{"formula": "zinc-blende AlP", "sg": "F-43m", "case": "-0.8% equibiaxial strain in (111)", "xc": "GFN1-xTB (tight binding)", "E(ε) − E(0) [meV per atom]": 1.330, "mean in-plane stress σ∥ (positive = tensile) [GPa]": -1.268}